First-principles data

Q: What does r2SCAN give for Nb₅Ni₄P₄ (No. 87)?
A: The bulk modulus is 228 GPa.

Q: What does r²SCAN+U+rVV10 give for Rb₆Na₂MnW₆O₂₄·12H₂O (No. 166)?
A: The bulk modulus is 40 GPa.

Q: What does PBEsol give for Fe₁₃Ge₂ (No. 2)?
A: The bulk modulus is 198 GPa.

Q: What does r2SCAN give for Sr2Ti6O13 (C2/m)?
A: The bulk modulus is 140 GPa.

Q: What does r2SCAN give for Sr2RhO4 (I4/mmm)?
A: The bulk modulus is 141 GPa.

Q: What does r²SCAN+rVV10 give for Si₂Te (No. 59)?
A: The bulk modulus is 37 GPa.

Q: What does r2SCAN give for K₂HfF₆ (No. 225)?
A: The bulk modulus is 18 GPa.

Q: What does r2SCAN give for ThNbC2 (R-3m)?
A: The bulk modulus is 206 GPa.

Task: estimate the r²SCAN+rVV10 result for ordered Hg₀.₇₅Cd₀.₂₅Te (No. 215).
Answer: bulk modulus 43 GPa

Task: estimate the r²SCAN+U+rVV10 result for Cu₆FeO₈ (No. 225).
Answer: bulk modulus 156 GPa

Q: What does r2SCAN give for SrIn₂P₂ (No. 194)?
A: The bulk modulus is 57 GPa.

Task: estimate the r2SCAN result for SrSiN₂ (No. 14).
Answer: bulk modulus 110 GPa